With RPBE, we obtain for NiAl [Pm-3m] (hydrostatic tensile loading) a hydrostatic tensile stress at a mean linear strain of 0.8% of 3.39 GPa, a hydrostatic tensile stress at a mean linear strain of 2% of 7.80 GPa, a hydrostatic tensile stress at a mean linear strain of 4% of 13.6 GPa, a hydrostatic tensile stress at a mean linear strain of 6% of 17.8 GPa and a hydrostatic tensile stress at a mean linear strain of 8% of 20.7 GPa.
Calculations on RuAl [Pm-3m] (in hydrostatic tension) with GGA-PBEsol (remark: past the first instability in r2SCAN) yield a hydrostatic tensile stress at a mean linear strain of 12% of 34.8 GPa, a hydrostatic tensile stress at a mean linear strain of 14% of 35.6 GPa, a hydrostatic tensile stress at a mean linear strain of 16% of 35.7 GPa, a hydrostatic tensile stress at a mean linear strain of 18% of 35.2 GPa and a hydrostatic tensile stress at a mean linear strain of 20% of 34.3 GPa.